| Compound | System | Theory | Remark | q_N (IAO, ground state) [e] |
|---|---|---|---|---|
| Si3N4 on polar Al0.25Ga0.75N surfaces | N atom (bonded to 1 Al at 1.89 Å and 3 Ga at 1.95 Å; 1.4 Å into the Al0.25Ga0.75N from the interface at the metal face (0001) of Al0.25Ga0.75N) in a stack | HSE06 | one small model of the interface | -0.91 |